[r2SCAN ΔSCF on r2SCAN+rVV10 geometries] clean RuAl(110), surface Ru atom (bonded to 6 Al and 4 Ru, and to S of the adsorbate; 0.1 Å above the adsorbate-free surface's top heavy atom; one of 2 alike) beside intact adsorbed EtSH, adsorbate coverage of 1.00 per nm² (remark: its lab check passed, but had no case like this; at best metastable, as a reacted form is lower): EB(Ru 3d5/2) − EB(substrate Ru 3d5/2) = 0.23 eV, Ru 3d5/2 CLS in the initial-state approximation, relative to the substrate peak = 0.30 eV, final-state contribution to the Ru 3d5/2 core-level shift relative to the substrate peak = -0.07 eV